Computed values

When WN2 (P6422) is calculated with r2SCAN meta-GGA, the calculated spin-orbit-corrected direct band-gap energy is 1.23 eV.
We ran r2SCAN meta-GGA on AuIrSe2 (R-3m) and found that its calculated spin-orbit-corrected direct band-gap energy is 1.32 eV.